Computed values

| crystal | case | method | remark | ¹¹⁵In nuclear quadrupole coupling constant (C_Q) [MHz] |
|---|---|---|---|---|
| amorphous In-Zn oxide (In:Zn = 2:1) | In atom (bonded to 5 O and 1 H; to 6 O without the defect; 1.88 Å from the defect) at an O vacancy holding two H (charge 0; as two H on metals; the missing O was bonded to 2 In and 2 Zn; nearest metals Zn at 2.1 Å, In at 2.3 Å, In at 2.5 Å, In at 3.0 Å and Zn at 3.3 Å) | LAK on r²SCAN geometries | such values missed their lab check, which had only other elements; a learned potential made the glass; includes a lasting rearrangement of the glass | -164 |
| In-Ga-O in the amorphous phase (In:Ga at. ratio 3:1) | In atom (bonded to 6 O; 3.28 Å from the defect) at interstitial H (charge -1; as H on metal; nearest metals Ga at 1.7 Å, In at 2.3 Å, Ga at 2.9 Å, Ga at 3.2 Å and In at 3.3 Å) | LAK on r²SCAN geometries | such values missed their lab check, which had only other elements; a learned potential made the glass; usually not the lowest form at this charge | 186 |